- ZnSO4 (space group F-43m): r²SCAN+U, scaled to measurement photoluminescence (PL) emission energy of divalent manganese from r2SCAN with a Hubbard U correction 2.71 eV
- ZrP2 (zirconium phosphide) (space group I4/mcm), (100) face: r2SCAN meta-GGA E_vac − EF 5.43 eV
- Ag3As2O6 (space group P6_3/mcm): r2SCAN meta-GGA volumetric mass density 6.80 g/cc, formation energy ΔEcp relative to the most competing phases 86 meV/atom, cohesive energy (E_coh) 3.67 eV per atom, density of states at the Fermi level 0.13 per eV per atom
- RbKLa2S4 (space group Pnma): r²SCAN+rVV10 bulk modulus 42 GPa
- Zr35N36 (space group P-6m2): r2SCAN meta-GGA volumetric mass density 7.08 g/cc, formation energy ΔEcp relative to the most competing phases 14 meV/atom, cohesive energy (E_coh) 7.16 eV per atom, density of states at the Fermi level 0.23 per eV per atom
- CsYZnTe3 (cesium yttrium zinc telluride) (space group Cmcm), (010) face: r²SCAN+rVV10 ionization potential (semilocal DFT) 2.85 eV, E_vac − E_CBM (semilocal DFT) 1.12 eV
- Cs2Sn2Te3 (cesium tin telluride) (space group I2_13): r²SCAN+rVV10 total magnetic moment per atom 0.00 μB/atom
- Bi17W3O34 (bismuth tungsten oxide) (space group P1), neutral V_{O} center: r²SCAN+U vacancy-induced change in total magnetic moment 0.00 Bohr magnetons